Calculated properties

lanthanum yttrium copper antimonide (LaYCu2Sb4) (space group P4mm, No. 99), -2.4% uniaxial strain along [100] by GGA-PBEsol → mean density of states in a window of roughly ±0.2 eV centred on EF 0.275 states/eV per atom, E(ε) − E(0) 4.293 meV/atom, uniaxial normal stress (compression negative) -2.451 GPa